Calculated properties

r²SCANh gives monoclinic Zn2IBr5 in No. 5 a calculated electronic band gap of 3.16 eV. DFT-HSE06 predicts that triclinic Gd8Sc8W7TeO48 in No. 1 has a calculated electronic band gap of 3.37 eV. DFT-r2SCAN gives rhombohedral CdGe6Te7 in No. 146 a calculated electronic band gap of 0.51 eV. DFT-r2SCAN predicts that triclinic Pb2Ti3SnW3O18 in No. 2 has a calculated electronic band gap of 2.08 eV.